DFT results

1. K6BrF5 [C2/m]: r2SCAN shifted to the HSE06 gap onset of direct absorption at 1 per μm 6.64 eV, calculated onset above band gap 0.10 eV, onset of direct absorption at 10 per μm 7.95 eV, direct absorption at 589 nm 0.00 per μm, efficiency of an ideal solar cell 0.5 μm thick by direct absorption 0.0 %
2. tetragonal zirconium tetrafluoride: r2SCAN shifted to the HSE06 gap onset of direct absorption at 1 per μm 8.07 eV, calculated onset above band gap 0.65 eV, onset of direct absorption at 10 per μm 8.58 eV, direct absorption at 589 nm 0.00 per μm, efficiency of an ideal solar cell 0.5 μm thick by direct absorption 0.0 %
3. Sc2O2(SeO3) [P21/c]: r2SCAN shifted to the HSE06 gap onset of direct absorption at 1 per μm 5.99 eV, calculated onset above band gap 0.16 eV, onset of direct absorption at 10 per μm 6.18 eV, direct absorption at 589 nm 0.00 per μm, efficiency of an ideal solar cell 0.5 μm thick by direct absorption 0.0 %
4. C6H10O3 [P32]: r2SCAN+rVV10 shifted to the HSE06 gap onset of direct absorption at 1 per μm 6.39 eV, calculated onset above band gap 0.12 eV, onset of direct absorption at 10 per μm 6.51 eV, direct absorption at 589 nm 0.00 per μm, efficiency of an ideal solar cell 0.5 μm thick by direct absorption 0.0 %